* clean TiN(100), MoCl5 adsorbed on a full inhibitor layer of ethanol (bound by EtOH → C2H5O* + ½ H2; 6.7 per nm²), less one molecule per cell,, 1.78 nm² cell, gas at 10 Pa: transition-state theory on optB88-vdW//r2SCAN+rVV10 (remark: not checked against measurements; with estimated vibrations) log10 of the equilibrium fractional coverage by the intact molecule, ignoring reactions (400 °C) 0.0
* NH2/NH-terminated amorphous Si3N4 (4.3 NH2/nm², 4.3 NH/nm²), tricarbonyl(cycloheptatriene)molybdenum adsorbed on a full inhibitor layer of acetylacetone (enol) (bound by Hacac + NH2* → C5H7O2* + NH3; 3.4 per nm²), less one molecule per cell,, 1.16 nm² cell, gas at 10 Pa: transition-state theory on HSE06-D3(BJ)//r2SCAN+rVV10 (remark: not checked against measurements; one patch of a glass that a learned potential made; the slab has a lower form; with estimated vibrations) log10 of the equilibrium fractional coverage by the intact molecule, ignoring reactions (250 °C) -8.1
* a-Al2O3 (7.2 OH/nm²), tricarbonyl(cycloheptatriene)molybdenum adsorbed on a full inhibitor layer of (dimethylamino)trimethylsilane (bound by SiMe3(NMe2) + H* → SiC3H9* + C2H7N; 2.7 per nm²), 1.11 nm² cell, gas at 10 Pa: transition-state theory on ωB97M-V//r2SCAN+rVV10 (remark: not checked against measurements; one patch of a glass that a learned potential made; the slab has a lower form; with estimated vibrations) log10 of the equilibrium fractional coverage by the intact molecule, ignoring reactions (250 °C) -6.3
* a-SiO2 (4.1 OH/nm²), MoCl5 adsorbed on a full inhibitor layer of 2,2,6,6-tetramethyl-3,5-heptanedione (enol) (bound by Hthd + OH* → C11H19O2* + H2O; 1.4 per nm²), 1.45 nm² cell, gas at 10 Pa: transition-state theory on optB88-vdW//r2SCAN+rVV10 (remark: not checked against measurements; one patch of a glass that a learned potential made; the reference layer relaxed to a lower form; the slab has a lower form; with estimated vibrations) log10 of the equilibrium fractional coverage by the intact molecule, ignoring reactions (400 °C) -7.0
* bare Cu(111), bis(cyclopentadienyl)dihydridomolybdenum adsorbed, 0.88 nm² cell, gas at 10 Pa: transition-state theory on rev-vdW-DF2//r2SCAN+rVV10 (remark: this method missed its lab check on desorption) log10 of the equilibrium fractional coverage by the intact molecule, ignoring reactions (250 °C) -2.9
* a-HfO2 (6.7 OH/nm²), tetrakis(dimethylamido)hafnium adsorbed on a full inhibitor layer of methoxytrimethylsilane (bound by SiMe3(OMe) + H* → SiC3H9* + CH4O; 2.5 per nm²), less one molecule per cell,, 1.19 nm² cell, gas at 10 Pa: transition-state theory on optB88-vdW//r2SCAN+rVV10 (remark: not checked against measurements; one patch of a glass that a learned potential made; with estimated vibrations) log10 of the equilibrium fractional coverage by the intact molecule, ignoring reactions (250 °C) -4.0
* clean W(110) surface, tricarbonyl(cycloheptatriene)molybdenum adsorbed on a full inhibitor layer of acetylacetone (enol) (bound by Hacac → C5H7O2* + ½ H2; 2.7 per nm²), less one molecule per cell,, 1.48 nm² cell, gas at 10 Pa: transition-state theory on rev-vdW-DF2//r2SCAN+rVV10 (remark: not checked against measurements; with estimated vibrations) log10 of the equilibrium fractional coverage by the intact molecule, ignoring reactions (250 °C) 0.0
* clean Ru(0001) surface, tetrakis(dimethylamido)hafnium adsorbed on a full inhibitor layer of hexanethiol (bound by HexSH → C6H13S* + ½ H2; 5.7 per nm²), less one molecule per cell,, 1.57 nm² cell, gas at 10 Pa: transition-state theory on r2SCAN+rVV10 (remark: not checked against measurements; with estimated vibrations) log10 of the equilibrium fractional coverage by the intact molecule, ignoring reactions (250 °C) -9.3